DFT results

formula	case	theory	remark	free-carrier-to-dopant ratio n_free/N_dop (carriers in host bands)
tin-doped SiGe (F-43m) with a dopant concentration of 7.3×10²⁰ atoms/cm³ (3.12% of the silicon replaced)	ordered alloy, periodic array of neutral dopants, at the undoped r2SCAN lattice, no spin-orbit coupling	TASK on r²SCAN geometries	not checked against measurements	0.00
crystalline silicon (Fd-3m) with 7.7×10²⁰ cm⁻³ of nitrogen impurities occupying 1.56% of the lattice sites	periodic array of neutral dopants, at the undoped r2SCAN lattice, site symmetry 3m, no spin-orbit coupling	r2SCAN	not checked against measurements; another form is close in energy, and other methods may prefer it; one dopant per cell can't show mixed charge states	0.00
nitrogen-doped SiGe (F-43m) with a dopant concentration of 7.3×10²⁰ atoms/cm³ (3.12% of the silicon replaced)	ordered alloy, periodic array of neutral dopants, at the undoped r2SCAN lattice, no spin-orbit coupling	TASK on r²SCAN geometries	not checked against measurements; one dopant per cell can't show mixed charge states	0.00
SnO2 (P42/mnm) with Ge on 4.17% of the Sn sites (1.1×10²¹ cm⁻³)	periodic array of neutral dopants, at the undoped r2SCAN lattice, no spin-orbit coupling	r2SCAN	not checked against measurements	0.00
Sb-substituted β-Ga₂O₃ (C2/m, Sb on Ga sites, Sb/(Sb+Ga) = 8.33 at.%, 3.2×10²¹ cm⁻³)	periodic array of neutral dopants, site beside 6 O, at the undoped r2SCAN lattice, site symmetry m, no spin-orbit coupling	HSE06 on r²SCAN geometries	not checked against measurements; one dopant per cell can't show mixed charge states	0.00
InAs (F-43m) with P on 6.25% of the As sites (1.1×10²¹ cm⁻³)	periodic array of neutral dopants, at the undoped r2SCAN+rVV10 lattice, no spin-orbit coupling	r2SCAN	not checked against measurements	0.00
GaAs (F-43m) with O on 3.7% of the As sites (8.1×10²⁰ cm⁻³)	periodic array of neutral dopants, at the undoped r2SCAN lattice, no spin-orbit coupling	LAK on r²SCAN geometries	not checked against measurements; one dopant per cell can't show mixed charge states	0.00
P-4m2 Si₃Ge with 2.5×10²⁰ Sn atoms/cm³ occupying 0.694% of the Si positions	ordered alloy, periodic array of neutral dopants, site beside 2 Si and 2 Ge, at the undoped r2SCAN lattice, site symmetry mm2, no spin-orbit coupling	TASK on r²SCAN geometries	not checked against measurements; another form is close in energy, and other methods may prefer it	0.00
Si3Ge (P-4m2) with C on 2.08% of the Ge sites (2.5×10²⁰ cm⁻³)	ordered alloy, periodic array of neutral dopants, at the undoped r2SCAN lattice, no spin-orbit coupling	LAK on r²SCAN geometries	not checked against measurements	0.00
4H-SiC (P63mc) with N on 6.25% of the Si sites (3.0×10²¹ cm⁻³)	periodic array of neutral dopants, site beside 4 C (quasi-cubic), at the undoped r2SCAN lattice, site symmetry m, no spin-orbit coupling	TASK on r²SCAN geometries	not checked against measurements; another form is close in energy, and other methods may prefer it; one dopant per cell can't show mixed charge states	0.00
crystalline silicon (Fd-3m) with 7.7×10²⁰ cm⁻³ of lead impurities occupying 1.56% of the lattice sites	periodic array of neutral dopants, at the undoped r2SCAN lattice, no spin-orbit coupling	LAK on r²SCAN geometries	not checked against measurements	0.00
SnO₂:Ce (P42/mnm, 3.12% of Sn sites, [Ce] = 8.6×10²⁰ cm⁻³)	periodic array of neutral dopants, at the undoped r2SCAN lattice, no spin-orbit coupling	TASK on r²SCAN geometries	not checked against measurements	0.00
Si3Ge (P-4m2) with N on 2.08% of the Si sites (7.5×10²⁰ cm⁻³)	ordered alloy, periodic array of neutral dopants, site beside 4 Si, at the undoped r2SCAN lattice, site symmetry m, no spin-orbit coupling	LAK on r²SCAN geometries	not checked against measurements; one dopant per cell can't show mixed charge states	0.00
Ce-doped SnO₂ (P42/mnm, 6.25% of Sn sites substituted, 1.7×10²¹ cm⁻³)	periodic array of neutral dopants, at the undoped r2SCAN lattice, no spin-orbit coupling	LAK on r²SCAN geometries	not checked against measurements	0.00
InGaZnO4 (R3m) with Sb on 11.1% of the In sites (1.4×10²¹ cm⁻³)	crystal with Ga and Zn in separate layers, periodic array of neutral dopants, at the undoped r2SCAN lattice, no spin-orbit coupling	LAK on r²SCAN geometries	not checked against measurements; one dopant per cell can't show mixed charge states	0.00
InGaZnO4 (R3m) with Lu on 25% of the In sites (3.1×10²¹ cm⁻³)	crystal with Ga and Zn in separate layers, periodic array of neutral dopants, at the undoped r2SCAN lattice, no spin-orbit coupling	TASK on r²SCAN geometries	not checked against measurements	0.00
In-doped β-Ga₂O₃ (C2/m, 2.5% of Ga sites substituted, 9.5×10²⁰ cm⁻³)	periodic array of neutral dopants, site beside 6 O, at the undoped r2SCAN lattice, no spin-orbit coupling	LAK on r²SCAN geometries	not checked against measurements	0.00
Lu-substituted β-Ga₂O₃ (C2/m, Lu on Ga sites, Lu/(Lu+Ga) = 8.33 at.%, 3.2×10²¹ cm⁻³)	periodic array of neutral dopants, site beside 6 O, at the undoped r2SCAN lattice, no spin-orbit coupling	r2SCAN	not checked against measurements	0.00
InAs (F-43m) with Bi on 1.56% of the As sites (2.8×10²⁰ cm⁻³)	periodic array of neutral dopants, at the undoped r2SCAN+rVV10 lattice, no spin-orbit coupling	r2SCAN	not checked against measurements	0.00
tellurium-doped 4H-SiC (P6_3mc) with [Te_Si] = 7.6×10²⁰ cm⁻³ (1.56% of that sublattice)	periodic array of neutral dopants, site beside 4 C (hexagonal), at the undoped r2SCAN lattice, site symmetry 3m, no spin-orbit coupling	LAK on r²SCAN geometries	not checked against measurements; another form is close in energy, and other methods may prefer it; one dopant per cell can't show mixed charge states	0.00
2H-MoTe₂ (space group P63/mmc) with Re replacing 4.17% of the Mo atoms (5.4×10²⁰ cm⁻³)	bulk layered crystal, periodic array of neutral dopants, at the undoped r2SCAN+rVV10 lattice, site symmetry mm2, no spin-orbit coupling	LAK on r²SCAN+rVV10 geometries	not checked against measurements; another form is close in energy, and other methods may prefer it; one dopant per cell can't show mixed charge states	0.00
Sn-substituted 4H-SiC (P63mc, 2.08% of C atoms replaced, dopant density 1.0×10²¹ cm⁻³)	periodic array of neutral dopants, site beside 4 Si (hexagonal), at the undoped r2SCAN lattice, site symmetry 3m, no spin-orbit coupling	TASK on r²SCAN geometries	not checked against measurements; another form is close in energy, and other methods may prefer it	0.00
4H-SiC (P63mc) with Te on 6.25% of the C sites (3.0×10²¹ cm⁻³)	periodic array of neutral dopants, site beside 4 Si (hexagonal), at the undoped r2SCAN lattice, site symmetry 3m, no spin-orbit coupling	r2SCAN	not checked against measurements; another form is close in energy, and other methods may prefer it; one dopant per cell can't show mixed charge states	0.00
GaN:Ge (P6₃mc) with [Ge] = 9.2×10²⁰ cm⁻³ (2.08% of N sites)	periodic array of neutral dopants, at the undoped r2SCAN lattice, no spin-orbit coupling	TASK on r²SCAN geometries	not checked against measurements; one dopant per cell can't show mixed charge states	0.00